α-cristobalite SiO₂(101) surface with 4.9 single silanol groups per nm², band of the skeletal bend at C bonded to Mo and O (mixed with the skeletal bend at Mo bonded to five C and O; the highest in wavenumber of 4 such; one mode per cell) at the reacting site after the step Mo(CO)6 → Mo(CO)5* + CO, 1.6 nm² cell
functional: rev-vdW-DF2
remark: such values missed their lab check in r2SCAN+rVV10; the product may have lower forms
harmonic wavenumber: 590 cm-1

β-Si3N4(0001) with 6.0 NH2 and 6.0 NH per nm², band of the symmetric N-H stretch of weakly hydrogen-bonded NH2 bonded to Si (4 modes per cell) at the reacting site before the step N-H* + HfCl4 → N-HfCl3* + HCl, 1.5 nm² cell
functional: r2SCAN+rVV10
remark: such values missed their lab check in r2SCAN+rVV10
harmonic wavenumber (intensity-weighted mean): 3499 cm-1
harmonic wavenumber with D in place of H: 2529 cm-1